Simulation summary

rhombohedral tin indium nitride Sn₂InN (R3m, #160) was studied in PET-OMAD-S (machine-learned potential), where its lowest optical phonon at the zone centre (negative if imaginary) equals -46.35 cm⁻¹. tetragonal Cd₄S₂SeTe (P-4m2, #115) was studied in DFT (r2SCAN), where its shear modulus (Hill average) equals 15.46 GPa, its Young's modulus (Hill average) equals 42.25 GPa, its elastic constant C11 equals 80.98 GPa, its elastic constant C12 equals 32.64 GPa and its elastic constant C13 equals 46.49 GPa. monoclinic BaSrGe₂Se₄ (P2/m, #10) was studied in hybrid DFT (HSE06) (remark: doubtful: it includes the strain energy of another functional's geometry), where its formation energy equals -1.11 eV per atom. monoclinic tin sulfide Sn₆S₅ (C2/m, #12) (uniaxial strain ε = -1.6% along [001]) was studied in DFT (r2SCAN), where its longest distance from S to its first shell of neighbours equals 3.391 Å and its mean transverse strain equals 0.695 %.